Simulation summary

Within r2SCAN, the (001) tetragonal barium dioxide surface [I4/mmm, No. 139] (16.9 Å thick film) is found to have a surface energy of 0.34 J/m2. The (110) surface of Mo [Im-3m] (8.9 Å film) was studied in r2SCAN+D3(BJ)-ATM+SOC, where its surface energy equals 3.37 J/m2. In the lab, Mo (bcc, Im-3m) shows a mean surface energy of 2.2 J/m².